Calculated properties

Y5Ir (No. 12) by r²SCAN => distance between the nearest yttrium and iridium atoms 2.85 Å, distance between nearest yttrium atoms 3.32 Å
CrRh4Ga3 (R-3m) by r²SCAN => distance between the nearest rhodium and gallium atoms 2.53 Å, distance between the nearest chromium and rhodium atoms 2.63 Å
ordered GaAs0.25P0.75 (No. 215) by r²SCAN => average Bader charge of Ga 0.88 e, average Bader charge of As -0.78 e, average Bader charge of P -0.91 e
CsRb2CrO4 (No. 121) by r²SCAN+U => avg. Bader vol. (Cs) 35.9 Å^3, avg. Bader vol. (Rb) 26.0 Å^3, avg. Bader vol. (Cr) 8.0 Å^3, avg. Bader vol. (O) 18.9 Å^3
FePd3Cu2 (No. 123) by r²SCAN => number of 3d electrons per iron atom in filled states 6.4, iron 3d band centre (filled states only, Fermi level at zero) -3.98 eV, number of 4d electrons per palladium atom in filled states 9.4, palladium 4d band centre (filled states only, Fermi level at zero) -3.14 eV, number of 3d electrons per copper atom in filled states 9.8, copper 3d band centre (filled states only, Fermi level at zero) -2.20 eV
Y2Pd12Ga7 (No. 147) by r²SCAN => distance between the nearest palladium and gallium atoms 2.49 Å, distance between the nearest yttrium and gallium atoms 3.15 Å
ZnC2O4 (P21/c) by r²SCAN => avg. Bader vol. (Zn) 9.4 Å^3, avg. Bader vol. (C) 3.8 Å^3, avg. Bader vol. (O) 13.9 Å^3
Rb2CuVBr6 (No. 164) by r²SCAN+U+rVV10 => number of 4p electrons per bromine atom in filled states 5.5, bromine 4p band centre (filled states only, Fermi level at zero) -3.22 eV
YHfPt4Ga2 (No. 187) by r²SCAN => wavelength of the dip in reflectivity 470 nm, reflectivity at the dip 38 %
Tl2HgMnBr6 (No. 2) by r²SCAN+U+rVV10 shifted to the HSE06 gap => long-wavelength refractive index 2.19, ion-clamped dielectric constant 4.79, refractive index n (λ = 589 nm) 2.34, birefringence Δn at long wavelengths 0.105, birefringence at a wavelength of 589 nm 0.116, optical absorption edge at 1 μm⁻¹ (direct transitions only) 2.60 eV
Fr2LiCeBr6 (No. 225) by r²SCAN+U => avg. Bader vol. (Fr) 45.0 Å^3, avg. Bader vol. (Li) 4.1 Å^3, avg. Bader vol. (Ce) 20.6 Å^3, avg. Bader vol. (Br) 41.4 Å^3
In3Sb5O12 (No. 217) by r²SCAN => elastic shear modulus 36.0 GPa, Young modulus 94.0 GPa, Poisson ratio (ν) 0.30, density 6.42 g cm⁻³, bulk modulus under hydrostatic loading 80.2 GPa, A^U 0.33
ordered BeGeAs0.5P1.5 (No. 5) by GW (G0W0 from r²SCAN) => theoretical band gap 1.7 eV
Ag3Zn2Al (No. 123) by r²SCAN => energy width ΔE of the hyperbolic window 0.00 eV, average interband ε₂ between 800 and 2500 nm 13
V6FeCo (No. 200) by r²SCAN => C11 407 GPa, C12 104 GPa, C44 88.3 GPa
C16H14BaO8 (No. 15) by r²SCAN+rVV10 => average Bader charge of Ba 1.71 e, average Bader charge of H 0.24 e, average Bader charge of C 0.31 e, average Bader charge of O -1.26 e
C8H12Br4Se (P-1) by r²SCAN+rVV10 => distance between the nearest carbon and hydrogen atoms 1.09 Å, distance between the nearest carbon and bromine atoms 1.99 Å, distance between the nearest carbon and selenium atoms 2.00 Å, distance between the nearest selenium and bromine atoms 2.52 Å, distance between nearest bromine atoms 2.65 Å
SrCoSn2 (No. 63) by r²SCAN => number of 3d electrons per cobalt atom in filled states 7.9, cobalt 3d band centre (filled states only, Fermi level at zero) -1.81 eV, number of 5s electrons per tin atom in filled states 1.5, tin 5s band centre (filled states only, Fermi level at zero) -7.37 eV, number of 5p electrons per tin atom in filled states 3.2, tin 5p band centre (filled states only, Fermi level at zero) -2.42 eV
VPd12Al3 (No. 123) by r²SCAN => ΔE_f -0.5 eV atom⁻¹
Hf2CrZn (P4/mmm) by r²SCAN => mean atomic spin moment of chromium including its induced spin density 1.48 μB
Ti6Mn5Fe (Immm) by r²SCAN + spin-orbit coupling => magnetocrystalline anisotropy K 0.027 MJ/m³, magnetic anisotropy energy (MAE) 0.0046 meV per magnetic atom, μ₀H_K 0.20 T, dimensionless magnetic hardness (κ) 0.55, theoretical maximum energy product 23 kJ/m³, total spin magnetisation (μ₀M_spin) 0.34 T
GdPuO4 (No. 141) by r²SCAN => atomic volume 13 A^3/atom
VBAsO (P4/nmm) by HSE => theoretical band gap 0.0 eV
Sr2FeSbO6 (P21/c), 121Sb Mössbauer spectrum by r²SCAN => Sb Mössbauer shift δ (w.r.t. InSb) 8.12 mm/s, Sb quadrupole coupling constant -0.21 mm/s, V_zz at the Sb nucleus 0.48 ×10²¹ V/m²